Ir in place of one Nb atom 3.3 Å below the Si-terminated NbSi2(10-12) surface; rev-vdW-DF2; Ir z-coordinate relative to the top atoms of the clean slab (positive towards vacuum) -3.46 Å; off-center displacement of Ir 0.20 Å; distance from the iridium atom to its nearest silicon neighbor 2.50 Å; q_Bader(Ir) -1.23 e; maximal displacement magnitude among host atoms 0.29 Å
Ir-substituted Al3Ti(110) (Al-terminated, one Al → Ir, site depth 5.4 Å); rev-vdW-DF2; Ir z-coordinate relative to the top atoms of the clean slab (positive towards vacuum) -5.37 Å; off-center displacement of Ir 0.03 Å; distance from the iridium atom to its nearest aluminum neighbor 2.66 Å; distance from the iridium atom to its nearest titanium neighbor 2.78 Å; q_Bader(Ir) -3.05 e; maximal displacement magnitude among host atoms 0.10 Å
substitutional Ir at the Mo site 4.1 Å below the Si-terminated Mo3Si(110) surface; rev-vdW-DF2; Ir z-coordinate relative to the top atoms of the clean slab (positive towards vacuum) -4.11 Å; off-center displacement of Ir 0.06 Å; distance from the iridium atom to its nearest molybdenum neighbor 2.50 Å; distance from the iridium atom to its nearest silicon neighbor 2.72 Å; q_Bader(Ir) -1.04 e; maximal displacement magnitude among host atoms 0.08 Å
substitutional Ir at the Mo site 1.7 Å below the Si-terminated (10-11) surface of hexagonal MoSi2; rev-vdW-DF2; Ir z-coordinate relative to the top atoms of the clean slab (positive towards vacuum) -1.93 Å; off-center displacement of Ir 0.27 Å; distance from the iridium atom to its nearest silicon neighbor 2.45 Å; q_Bader(Ir) -1.30 e; maximal displacement magnitude among host atoms 0.26 Å
substitutional Ir replacing one N atom at a depth of 2.1 Å beneath the TiN(100) surface, Ir shifts off the site during geometry optimization; rev-vdW-DF2; Ir z-coordinate relative to the top atoms of the clean slab (positive towards vacuum) -1.34 Å; off-center displacement of Ir 0.81 Å; distance from the iridium atom to its nearest titanium neighbor 2.22 Å; q_Bader(Ir) -1.27 e; maximal displacement magnitude among host atoms 1.06 Å